DFT results

pristine cobalt (0001) substrate, surface Co atom (bonded to 9 Co, and to 2 F of the adsorbate; 0.2 Å above the adsorbate-free surface's top heavy atom) beside reacted NF3 (split into N (on Co) and 3 × F (on Co)), coverage 1.19 × 10¹⁴ cm⁻² by r²SCAN on r²SCAN+rVV10 geometries (remark: other products may be lower) => Co Bader charge (ground state) 0.50 e, final-state partial charge on Co from Bader analysis, including the charge of the core hole 0.30 e, Co local magnetic moment (spin part, ground state) 2.12 Bohr magnetons, spin magnetic moment localised on the cobalt site with the core-level vacancy present 0.68 Bohr magnetons